Formula, Case, Theory, Remark, Quadrupole coupling C_Q of ¹⁷O [MHz]
amorphous oxide of In and Zn in the atomic ratio 2:1, "O atom (bonded to 2 In and 2 Zn; 2.84 Å from the defect) at an O vacancy holding one H (charge +1; as H on metal; the missing O was bonded to 3 In; nearest metals In at 2.1 Å, In at 2.2 Å, In at 2.5 Å, Zn at 3.1 Å and Zn at 3.1 Å)", HSE06 on r2SCAN geometries, such values missed their lab check; a learned potential made the glass, 3.07